Within PET-OMat-S (machine-learned potential), a neutral missing cesium atom in monoclinic Be₂CsI₅ (C2) (32-atom supercell, elemental reference states) is found to have a defect formation energy of 3.24 eV.

Within DFT-PBEsol, a neutral tin self-interstitial in monoclinic Sn₆NiPd₃ (P2₁/c) (40-atom supercell, elemental reference states) is found to have a defect formation energy of 0.64 eV.

orthorhombic Cd₂Mg₂RbKCs₂Sb₄ (Fmm2) was studied in DFT (LDA), where its mixing enthalpy with respect to Pmm2 CsRbMgCdSb₂ and Pmm2 CsKMgCdSb₂ equals -0.108 meV per atom.

Within DFT-HSE06, the (101̄0) facet of hexagonal Ag₆Sr₂Ba (P6/mmm) (thickness t = 14.2 Å) is found to have a theoretical band gap Eg of 0.00 eV.